First-principles data

Crystal	Space group	System	Method	DMFT band gap in the paramagnetic phase [eV]	Maximum persistent local magnetic moment along one axis in the paramagnetic state (DMFT) [μB]	Largest equal-time local moment ⟨m_z²⟩^(1/2) from dynamical mean-field theory (DMFT) [μB]
La2MnGaO6	P21/c	double counting: following, kelvin: 600	PBEsol+DMFT at 600 K, paramagnetic	1.1	3.9	3.97
rhodochrosite (MnCO3)	R-3c	double counting: following, kelvin: 600	PBEsol+DMFT at 600 K, paramagnetic	4.7	4.9	4.87
Mn$_{3}$Li$_{2}$B$_{2}$O$_{7}$	Cc	double counting: following, kelvin: 600	PBEsol+DMFT at 600 K, paramagnetic	4.7	4.8	4.84
FeI2	P-3m1	double counting: following, kelvin: 600	PBEsol+DMFT at 600 K, paramagnetic	3.0	3.9	3.89